Computed values

We ran DFT-PBEsol on Mn<sub>4</sub>FeRu<sub>3</sub>Ni<sub>4</sub>Ga<sub>4</sub> (P-43m) and found that its E<sub>mix</sub> (ref. MnRuNiGa and MnFeNiGa, both F-43m) is -1.749 meV atom⁻¹, its shear modulus (VRH average) is 87.81 GPa, its isotropic Young's modulus in the Voigt–Reuss–Hill (VRH) scheme is 231.2 GPa, its maximum zone-centre phonon frequency ω<sub>max</sub> of the modelled cell is 285.5 1/cm, its Poisson's ratio from the Hill-averaged bulk and shear moduli is 0.316 and its polycrystalline longitudinal sound velocity is 5.931 km/s.